crystal; space group; method; remark; surface energy [J/m²]
Ca3ZnO(110) surface; Pm-3m; r2SCAN meta-GGA; -; 0.73
NaLiF2(110) surface; P4/mmm; r2SCAN meta-GGA; -; 0.27
SiC53(111) surface; F-43m; r2SCAN meta-GGA; may be polar; 5.29
Si15C17(221) surface; P-42m; r2SCAN meta-GGA; may be polar; 3.54